{"compound": "Ca2PdN", "space_group": "Cmcm", "method": "r²SCAN", "wavelength at the reflectance minimum [nm]": 390, "reflectivity at the bottom of the spectral dip [%]": 27}
{"compound": "Zr-In compound ZrIn3", "space_group": "Pm-3m, #221", "method": "r²SCAN", "wavelength at the reflectance minimum [nm]": 660, "reflectivity at the bottom of the spectral dip [%]": 53}
{"compound": "Ru-Ag-Zn compound RuAgZn2", "space_group": "P4/mmm, #123", "method": "r²SCAN", "wavelength at the reflectance minimum [nm]": 450, "reflectivity at the bottom of the spectral dip [%]": 43}
{"compound": "Sc-Hf-Fe-Cu compound ScHfFeCu", "space_group": "P4mm, #99", "method": "r²SCAN", "wavelength at the reflectance minimum [nm]": 390, "reflectivity at the bottom of the spectral dip [%]": 41}
{"compound": "Sc-Nb-Rh compound ScNbRh6", "space_group": "P-6m2, #187", "method": "r²SCAN", "wavelength at the reflectance minimum [nm]": 670, "reflectivity at the bottom of the spectral dip [%]": 58}
{"compound": "Sr-Pd-Cu-Al compound Sr2PdCuAl4", "space_group": "Amm2, #38", "method": "r²SCAN", "wavelength at the reflectance minimum [nm]": 530, "reflectivity at the bottom of the spectral dip [%]": 44}
{"compound": "Y4Rh7Si6", "space_group": "Im-3m", "method": "r²SCAN", "wavelength at the reflectance minimum [nm]": 430, "reflectivity at the bottom of the spectral dip [%]": 43}
{"compound": "V-Mn-Al compound VMnAl", "space_group": "P4/nmm, #129", "method": "r²SCAN", "wavelength at the reflectance minimum [nm]": 650, "reflectivity at the bottom of the spectral dip [%]": 52}
{"compound": "Ag-Au-Bi compound AgAu2Bi", "space_group": "P4/mmm, #123", "method": "r²SCAN", "wavelength at the reflectance minimum [nm]": 500, "reflectivity at the bottom of the spectral dip [%]": 57}
{"compound": "Zr-Ta-Ir-Ga compound ZrTa2Ir2Ga2", "space_group": "R-3m, #166", "method": "r²SCAN", "wavelength at the reflectance minimum [nm]": 690, "reflectivity at the bottom of the spectral dip [%]": 42}
{"compound": "protactinium iridium boride Pa2Ir6B", "space_group": "Fm-3m, #225", "method": "r²SCAN", "wavelength at the reflectance minimum [nm]": 430, "reflectivity at the bottom of the spectral dip [%]": 47}
{"compound": "Nb-In-Bi compound Nb3InBi5", "space_group": "P6/mmm, #191", "method": "r²SCAN+rVV10", "wavelength at the reflectance minimum [nm]": 630, "reflectivity at the bottom of the spectral dip [%]": 48}
{"compound": "Sc-Ni-Rh-Ga compound ScNiRhGa", "space_group": "F-43m, #216", "method": "r²SCAN", "wavelength at the reflectance minimum [nm]": 570, "reflectivity at the bottom of the spectral dip [%]": 40}
{"compound": "Tm-Pt-Sn compound TmPtSn", "space_group": "P-62m, #189", "method": "r²SCAN", "wavelength at the reflectance minimum [nm]": 440, "reflectivity at the bottom of the spectral dip [%]": 40}
{"compound": "strontium bismuth fluoride SrBi2F11", "space_group": "Ibam, #72", "method": "r²SCAN", "wavelength at the reflectance minimum [nm]": 720, "reflectivity at the bottom of the spectral dip [%]": 2}
{"compound": "cobalt manganese sulfide CoMn5S8", "space_group": "F-43m, #216", "method": "r²SCAN", "wavelength at the reflectance minimum [nm]": 450, "reflectivity at the bottom of the spectral dip [%]": 29}
{"compound": "strontium silver selenide SrAg3Se3", "space_group": "R-3, #148", "method": "r²SCAN+rVV10", "wavelength at the reflectance minimum [nm]": 730, "reflectivity at the bottom of the spectral dip [%]": 3}
{"compound": "barium lanthanum nickel silicide BaLaNi4Si2", "space_group": "P-6m2, #187", "method": "r²SCAN", "wavelength at the reflectance minimum [nm]": 490, "reflectivity at the bottom of the spectral dip [%]": 44}
{"compound": "YSc2GeC", "space_group": "P4/mmm, #123", "method": "r²SCAN", "wavelength at the reflectance minimum [nm]": 440, "reflectivity at the bottom of the spectral dip [%]": 40}
{"compound": "Ba-Ca-Mg-Ga compound BaCa2Mg2Ga2", "space_group": "R-3m, #166", "method": "r²SCAN", "wavelength at the reflectance minimum [nm]": 440, "reflectivity at the bottom of the spectral dip [%]": 47}
{"compound": "Ba-Au-Ga compound Ba2Au5Ga2", "space_group": "P4/mmm, #123", "method": "r²SCAN", "wavelength at the reflectance minimum [nm]": 480, "reflectivity at the bottom of the spectral dip [%]": 43}
{"compound": "AuZn3", "space_group": "P63/mmc", "method": "r²SCAN", "wavelength at the reflectance minimum [nm]": 720, "reflectivity at the bottom of the spectral dip [%]": 41}
{"compound": "Pt-Hf-In compound Pt2HfIn", "space_group": "P63/mmc, #194", "method": "r²SCAN", "wavelength at the reflectance minimum [nm]": 600, "reflectivity at the bottom of the spectral dip [%]": 33}
{"compound": "La-Sc-Al compound LaSc5Al3", "space_group": "P63/mcm, #193", "method": "r²SCAN", "wavelength at the reflectance minimum [nm]": 570, "reflectivity at the bottom of the spectral dip [%]": 47}